Computed values

AgY2Mg [Fm-3m], platinum-for-silver substitution, 1-in-8 replacement | r2SCAN | lattice constant a: 7.397 Å | mean distance from the doped site to its 8 nearest neighbours: 3.100 Å | change in volume per atom: -1.212 %